Computed values

Pb2Ag2SeTeF2 (space group P4mm) was studied in AM05, where its G_VRH equals 24.08 GPa, its modulus of elasticity (Hill average) equals 64.32 GPa, its stiffness matrix element C11 equals 105.5 GPa, its stiffness matrix element C12 equals 55.79 GPa and its stiffness matrix element C13 equals 54.12 GPa.

Ta3Nb2Bi (space group Cmmm) was studied in DFT (LDA), where its D(E) averaged from about 0.4 eV below to about 0.4 eV above E_F equals 0.759 states/eV per atom.

Within DFT-PBEsol, Si2Ge3C (space group Cm, monoclinic) is found to have a compression modulus of 101 GPa.

Within HISS, Pb2CoZnO2Se2 (space group P3m1) (remark: not the ground state) is found to have a compression modulus of 68 GPa.